Computed values

With r²SCAN, we obtain for CsRbK₄Te₂H₂ (I4/mmm, tetragonal) (-3% axial strain in the [110] direction) (remark: without LO-TO splitting) a top zone-centre optical mode of 870 cm⁻¹. Calculations on the zirconium aluminum antimonide Zr₂AlSb₃ (P4̄m2, tetragonal) with PET-MAD-S 1.6 (machine-learned potential) (remark: without LO-TO splitting) yield a top zone-centre optical mode of 269 cm⁻¹. With HSE06+D3(BJ), we obtain for Hf3S4Te2 (C2/m) (remark: without LO-TO splitting) a top zone-centre optical mode of 336 cm⁻¹. With PET-OMat-S (machine-learned potential), we obtain for Hf₂Zr₃Cu intermetallic (P4/mmm, tetragonal) (remark: without LO-TO splitting) a top zone-centre optical mode of 178 cm⁻¹. With GFN1-xTB (tight binding), we obtain for Al4SbAs3 (P21) (remark: without LO-TO splitting) a top zone-centre optical mode of 375 cm⁻¹. With LDA, we obtain for beta-BeO (remark: without LO-TO splitting) a top zone-centre optical mode of 992 cm⁻¹. Experiment gives BeO (bromellite, P63mc) a highest zone-centre phonon of 1097 cm⁻¹ (Raman). Calculations on Hf₂Si₂TeSe (P4mm, tetragonal) with PBEsol (remark: without LO-TO splitting) yield a top zone-centre optical mode of 328 cm⁻¹. Calculations on Sc3NiIn2 (P4/mmm) with PET-OMat-S (machine-learned potential) (remark: without LO-TO splitting) yield a top zone-centre optical mode of 255 cm⁻¹. With PBEsol, we obtain for SrCuGe2 (R-3m) (remark: without LO-TO splitting) a top zone-centre optical mode of 210 cm⁻¹. Calculations on HfMoS₃Te (P3m1, trigonal) (pressure: 2 GPa) with r²SCAN+D3(BJ) (remark: without LO-TO splitting) yield a top zone-centre optical mode of 443 cm⁻¹. With rev-vdW-DF2, we obtain for ordered Sn₀.₅Ge₀.₅P (I4̄2d, tetragonal) (remark: without LO-TO splitting) a top zone-centre optical mode of 336 cm⁻¹. Calculations on ordered Cd₀.₇₅Mg₀.₂₅Se (R3m, rhombohedral) with HSE06 (remark: without LO-TO splitting) yield a top zone-centre optical mode of 297 cm⁻¹.